First-principles data

| crystal | space group | functional | average Pb-site bond length (8 nearest neighbors) [angstrom] |
|---|---|---|---|
| CaPbAl2O5 | Cm | GGA-PBEsol | 2.616 |
| Mg6Pd8PbAs | P2/m | r²SCAN | 2.839 |
| PbAg2GeS3Se | P2_1 | HSE | 3.297 |